First-principles data

- ZnBe3Se4 (space group P-43m), temperature: 500: r2SCAN+rVV10 lattice thermal conductivity along the c axis at 500 K (BTE, r2SCAN) 15.94 W/mK
- delafossite CuAlO2 (space group R-3m), temperature: 500: r2SCAN meta-GGA lattice thermal conductivity along the c axis at 500 K (BTE, r2SCAN) 35.59 W/mK